First-principles data

At the rev-vdW-DF2 level, N2O adsorbed on Ru(0001) precovered with 1.3 dmpd per nm² (1.59 nm² cell, dmpd: 2,4-dimethylpentadienyl) shows a shortest N-Ru distance (adsorbate N, surface Ru) of 1.99 Å, a shortest O-Ru distance (adsorbate O, surface Ru) of 2.09 Å, a d_N–N of the adsorbed species of 1.38 Å and a d(N–O) in the adsorbate of 1.38 Å.